DFT results

[r2SCAN] InGaZnO4 [P2/m], Al on Zn's site next to interstitial O, Ga and Zn ordered in rows, charge -1, C1 symmetry, local vibrational mode: the 5th highest of 5 found about its light atoms, mostly of atoms other than the defect's O and Al (remark: its lab check passed, but had no case like this; further local modes may be missing; may lie within the host's longitudinal optical band): isotope shift of the harmonic wavenumber (¹⁸O in place of ¹⁶O at the defect's O) = -2.0 cm-1, isotope shift of the harmonic wavenumber (¹⁸O in place of ¹⁶O at an O 1.89 Å from the defect's Al) = -16.9 cm-1
[r2SCAN] beta-Si3N4 [P63/m], C on N's site next to C on Si's site, charge +2, C1 but nearly Cs symmetry, local vibrational mode: the 2nd highest of 3: isotope shift of the harmonic wavenumber (¹³C in place of ¹²C at both of the defect's C) = -30.2 cm-1
[r2SCAN] wurtzite GaN [P63mc], antisite N on the Ga sublattice, charge +1, C3v symmetry, local vibrational mode: the 5th highest of 5, 2-fold degenerate, in a phonon gap (remark: its lab check passed, but had no case like this): isotope shift of the harmonic wavenumber (¹⁵N in place of ¹⁴N at the defect's N) = -2.1 cm-1
[r2SCAN] HfO4Zr [Pc], pair made of an interstitial H atom and a substitutional Sr impurity at the Hf site, polar orthorhombic phase, Hf and Zr in alternate (001) planes, charge -3, C1 symmetry, local vibrational mode: the 2nd highest of 3: isotope shift of the harmonic wavenumber (D in place of the defect's H) = -341.0 cm-1, harmonic H/D wavenumber ratio (D in place of the defect's H) = 1.376
[r2SCAN] 4H-CSi [P63mc], pair made of interstitial C and antisite C on the Si sublattice, 4H polytype, charge +1, Cs symmetry, local vibrational mode: the 3rd highest of 7: isotope shift of the harmonic wavenumber (¹³C in place of ¹²C at both of the defect's C) = -22.8 cm-1
[r2SCAN] diamond cubic Si, N at a substitutional site, charge 0, C3v symmetry, local vibrational mode: the only one, 2-fold degenerate: isotope shift of the harmonic wavenumber (¹⁵N in place of ¹⁴N at the defect's N) = -17.2 cm-1
[r2SCAN] sapphire (Al2O3), pair made of an interstitial H atom and a substitutional Si impurity at the Al site, charge 0, C1 symmetry, local vibrational mode: the 2nd highest of 3, a bend or wag of H across its bond to Si (remark: the structure may be metastable in r2SCAN): isotope shift of the harmonic wavenumber (³⁰Si in place of ²⁸Si at the defect's Si) = -1.1 cm-1
[r2SCAN] 2H-WSe2 [P63/mmc], interstitial H, 2H polytype, at the measured lattice, charge +1, D3h symmetry, local vibrational mode: the 2nd highest of 2: isotope shift of the harmonic wavenumber (D in place of the defect's H) = -229.1 cm-1, harmonic H/D wavenumber ratio (D in place of the defect's H) = 1.408
[r2SCAN] sinoite (N2OSi2), pair made of a vacancy on the O sublattice and antisite N on the O sublattice, charge -1, Cs symmetry, local vibrational mode: the highest of 2, an asymmetric Si-N-Si stretch (remark: its lab check passed, but had no case like this; the structure may be metastable in r2SCAN): isotope shift of the harmonic wavenumber (¹⁵N in place of ¹⁴N at the defect's N) = -32.5 cm-1
[r2SCAN] α-quartz O2Si [P3221], pair made of a substitutional C impurity at the O site and a substitutional B impurity at the Si site, charge 0, C1 symmetry, local vibrational mode: the 2nd highest of 3, shared by the defect's C and B (remark: its lab check passed, but had no case like this): isotope shift of the harmonic wavenumber (¹⁰B in place of ¹¹B at the defect's B) = 32.5 cm-1, isotope shift of the harmonic wavenumber (¹³C in place of ¹²C at the defect's C) = -5.8 cm-1, isotope shift of the harmonic wavenumber (¹⁸O in place of ¹⁶O at an O 1.36 Å from the defect's B) = -20.1 cm-1
[r2SCAN] monoclinic O2Zr [P21/c], pair made of an interstitial H atom and a substitutional Si impurity at the Zr site, charge -1, C1 symmetry, local vibrational mode: the 2nd highest of 6, a bend or wag of H across its bond to Si (remark: its lab check passed, but had no case like this): isotope shift of the harmonic wavenumber (³⁰Si in place of ²⁸Si at the defect's Si) = -2.9 cm-1, isotope shift of the harmonic wavenumber (¹⁸O in place of ¹⁶O at an O 1.63 Å from the defect's Si) = -9.3 cm-1
[r2SCAN] monoclinic HfO2 [P21/c], pair made of an interstitial H atom and a substitutional F impurity at the O site, charge 0, at a 3-fold site of O, C1 symmetry, local vibrational mode: the 2nd highest of 3: isotope shift of the harmonic wavenumber (D in place of the defect's H) = -388.7 cm-1, harmonic H/D wavenumber ratio (D in place of the defect's H) = 1.393
[r2SCAN] bixbyite In2O3 [Ia-3], N on O's site next to a vacancy of In, charge +4, C1 symmetry, local vibrational mode: the 3rd highest of 6 found about its light atoms, mainly a stretch of O-N (remark: its lab check passed, but had no case like this; further local modes may be missing): isotope shift of the harmonic wavenumber (¹⁵N in place of ¹⁴N at the defect's N) = -4.5 cm-1
[r2SCAN] wurtzite OZn, pair made of an interstitial H atom and a substitutional S impurity at the O site, charge +1, Cs symmetry, local vibrational mode: the 3rd highest of 4 found about its light atoms, a bend or wag of H across its bond to O (remark: further local modes may be missing): isotope shift of the harmonic wavenumber (¹⁸O in place of ¹⁶O at an O 0.98 Å from the defect's H) = -4.7 cm-1
[r2SCAN] monoclinic Ga2O3, pair made of a substitutional Ge impurity at the Ga site and a substitutional C impurity at the O site, charge -1, at a 4-fold site of O and a 4-fold site of Ga, Cs symmetry, local vibrational mode: the only one, mainly a stretch of Ge-C (remark: its lab check passed, but had no case like this): isotope shift of the harmonic wavenumber (¹³C in place of ¹²C at the defect's C) = -33.1 cm-1
[r2SCAN] zinc-blende GeSi, interstitial C atom, an ordered alloy, charge 0, C2v symmetry, local vibrational mode: the 2nd highest of 3, mainly a stretch of Ge-C: isotope shift of the harmonic wavenumber (¹³C in place of ¹²C at the defect's C) = -27.1 cm-1